According to HSE06, orthorhombic LaSi$_{2}$SrZn$_{2}$ [Pmma] (remark: doubtful: it includes the strain energy of another functional's geometry) has an E$_{form}$ of -0.56 eV per atom. At the MS0 level, tetragonal BaGa$_{2}$IrPt [I-4m2] shows an E$_{form}$ of -0.64 eV per atom. At the r2SCAN level, CoRu2Sb [Fm-3m] shows a D(E) averaged from about 0.2 eV below to about 0.2 eV above E$_{F}$ of 0.898 states/eV per atom, a mean magnitude of the group velocity on the Fermi surface of 2.594 10⁵ m/s, a near-E$_{F}$ spin polarization of -12.24 %, a shear modulus (VRH average) of 96.78 GPa, a Young's modulus E in the Hill approximation of 254.2 GPa and an elastic stiffness c11 of 329.1 GPa. At the MACE-MPA-0 (machine-learned potential) level, tetragonal Au$_{2}$LaZn$_{2}$ [I4/mmm] shows a shear modulus (VRH average) of 14.39 GPa, a Young's modulus E in the Hill approximation of 40.63 GPa, an elastic stiffness c11 of 82.21 GPa, an elastic stiffness c12 of 69.95 GPa, an elastic stiffness c13 of 74.05 GPa and an elastic stiffness c33 of 101.0 GPa. According to HSE06+D3, triclinic C$_{6}$H$_{16}$B$_{2}$Cl$_{4}$N$_{2}$ [P-1] (+4.5% (001) biaxial strain) has a longest C bond length in the first coordination shell of 1.092 Å. At the PET-OMat-S (machine-learned potential) level, monoclinic FeMn$_{2}$Ni$_{8}$Pt [Cm] (-1.6% (100) biaxial strain) shows a cell volume per atom of 11.4 Å^3/atom. At the r2SCAN level, orthorhombic Bi$_{2}$S$_{4}$Sb [Imma] (+1% uniaxial strain parallel to [100]) shows a D(E) averaged from about 0.4 eV below to about 0.4 eV above E$_{F}$ of 0.328 states/eV per atom. According to PBEsol, orthorhombic CoPdPtRu [Pmmm] has a cell volume per atom of 13.4 Å^3/atom.